cubic GaAgPdHf (F4̄3m) by HSE06 (remark: doubtful: it includes the strain energy of another functional's geometry) -> enthalpy of formation -0.48 eV/atom
monoclinic ordered CrSe₁.₅S₀.₅ (Cm) by r²SCAN+rVV10 (remark: doubtful: it relaxed to a cell whose proportions differ from the given one's by over 8%) -> enthalpy of formation -0.56 eV/atom
Au2AlBSe4 (I-4) by PBEsol -> enthalpy of formation -0.18 eV/atom
orthorhombic HgPb₂SeTe₂ (Imm2) by HSE06 -> enthalpy of formation -0.32 eV/atom
rhombohedral ordered Ga₀.₈Al₀.₂P (R3m) by PBEsol -> enthalpy of formation -0.44 eV/atom
MgAgAs-type NiLuSb by PET-OMat-S (machine-learned potential) -> enthalpy of formation -0.88 eV/atom
trigonal ordered Si₀.₄₃₇₅Ge₀.₅₆₂₅ (P3m1) by PBEsol -> enthalpy of formation 0.03 eV/atom
Pt4Pd6LiCu (I4/mmm) by BEEF-vdW -> enthalpy of formation -0.11 eV/atom
tetragonal ordered Sn₀.₅Ge₀.₂₅Si₀.₂₅As (I4̄2m) by r2SCAN -> enthalpy of formation 0.16 eV/atom
rhombohedral Sr₄Te₃ (R3̄m) by r2SCAN -> enthalpy of formation -1.70 eV/atom
rhombohedral HfZnO₃ (R3̄) by WC (remark: doubtful: it includes the strain energy of another functional's geometry) -> enthalpy of formation -2.64 eV/atom
monoclinic Ag₂MgSiSSe₃ (Cm) by PBEsol -> enthalpy of formation -0.51 eV/atom
rhombohedral BiLaSrS (R3m) by SevenNet-0 (machine-learned potential) -> enthalpy of formation -1.51 eV/atom
triclinic CaBa₂B₂Se₄S₂ (P1̄) by SevenNet-0+D3(BJ) (machine-learned potential) -> enthalpy of formation -1.32 eV/atom
CuAgZnIn (F-43m) by PBEsol -> enthalpy of formation 0.05 eV/atom
rhombohedral In₄CdP₄Se (R3m) by MACE-MPA-0 (machine-learned potential) -> enthalpy of formation -0.30 eV/atom